When B on Mg's site next to interstitial H in MgO [Fm-3m] (charge +1, spin 1/2, about Cs symmetry, nucleus: Mg with 6 O at 2.07 to 2.12 Å, 4.69 Å from the atom with the most spin) is calculated with HSE06 (remark: this charge is never the stable one), the ²⁵Mg quadrupolar coupling constant CQ is 2.89 MHz, the electric field gradient asymmetry parameter is 0.05, the net spin within the atom's Voronoi cell is 0.013 electrons, the l = 0 projected spin population in the atom's PAW sphere is 0.003 electrons, the atomic p spin population ρp (PAW sphere) is 0.003 electrons and the Nd↑ − Nd↓ in the atom's PAW sphere is 0.001 electrons.
We ran r²SCAN on HSE06 geometries on a nearest-neighbor C_Si–Mg_Si pair in 4H-silicon carbide [P6_3mc, No. 186] (4H polytype, charge +1, spin 3/2, on the hexagonal site of Si and the quasi-cubic site of Si, about Cs symmetry, nucleus: Mg with 4 C at 2.13 to 2.24 Å, part of the defect, 3.02 Å from the atom with the most spin) (remark: the sign means little, as η is near 1) and found that its ²⁵Mg quadrupolar coupling constant CQ is 7.00 MHz.